* Ca2LaInS4 [Cmmm]: GGA-PBEsol energy relative to the P2/m order -7.455 meV/atom
* orthorhombic TiV₂CrN₄ [Imma], ordered Imma structure with 46% unlike-atom pairs: r²SCAN (remark: doubtful: it includes the strain energy of another functional's geometry) energy relative to the P2/m order -0.795 meV/atom